Ag1 Ge1 Y1 (P-62m, #189), [11-20] axis strained uniaxially by -3%; PBE; volume per atom: 20.8 A^3/atom
Rb2AuInBr6 (Fm-3m); LDA; volume per atom: 31.1 A^3/atom
Cd1 N2 Si1 (R3m, #160); LDA; arithmetic mean of the Voigt and Reuss shear moduli: 61.07 GPa; Hill Young's modulus EH: 162.5 GPa; elastic tensor component C11: 227.2 GPa; elastic tensor component C12: 104.0 GPa; elastic tensor component C13: 105.9 GPa; elastic tensor component C33: 394.1 GPa
Ge3 O8 Si1 (C2, #5), [100] axis strained uniaxially by +3%; PBEsol; longest O–X distance (X = first-shell neighbor): 1.758 Å; average Poisson strain: -0.483 %
Mo1 W6 (Fmmm, #69), +2% isotropic strain within the (010) plane; EAM (force field); elastic strain energy: 20.40 meV atom⁻¹; average in-plane stress (tensile positive): 9.902 GPa
Al2 As1 Sb1 (R3m, #160); PBEsol; elastic tensor component C13: 33.07 GPa; elastic tensor component C33: 121.9 GPa; elastic tensor component C44: 30.00 GPa
Rh2S3 (R-3c); vdW-DF; computed bandgap energy: 0.38 eV; vs measured: Rh2S3 (orthorhombic, Pbcn): band gap = 0.8 eV (thermal gap)
Nb1 Se2 Te2 Y1 (P-6m2, #187), at a pressure of 8 GPa; rSCAN; density of states within about 0.2 eV of the Fermi energy: 0.864 states/eV per atom